First-principles data

| Formula | Space group | System | Method | Result | experiment |
|---|---|---|---|---|---|
| B1 Co2 | I4/mcm, no. 140 | (001) plane strained biaxially by +3%, remaining dimensions unchanged | LDA | average nearest-neighbour interatomic distance 2.110 Å; shortest bond length from Co to its first coordination sphere 2.137 Å; longest Co–neighbour distance in the first coordination sphere 2.650 Å | - |
| Al5 Zn2 | C2/m, no. 12 | (001) plane strained biaxially by +3%, remaining dimensions unchanged | PBE | density of states within about 0.2 eV of the Fermi energy 0.389 states/eV per atom; average of the two in-plane principal stresses (tension taken as positive) 4.281 GPa | - |
| CsCl-type RbI | - | - | PBE | static dielectric constant ε_0 10 | RbI (Fm-3m): static permittivity 4.91 (290 K) |
| Al2 As4 Ga3 In1 P2 | P1, no. 1 | uniaxial [100] strain of +2%, laterally clamped | HSE06@PBE | calculated minimum vertical band gap 1.659 eV | - |